First-principles data

PET-OMAD-S (machine-learned potential) predicts that GeSi7 (Pmm2) (remark: without LO-TO splitting) has an ω_max(Γ) of 498 cm-1.